Calculated properties

Ca4N2ClF (R-3m)
functional: r2SCAN
bulk modulus B_0: 69 GPa

SrCaAu2As2 (P-6m2)
functional: r2SCAN+rVV10
bulk modulus B_0: 69 GPa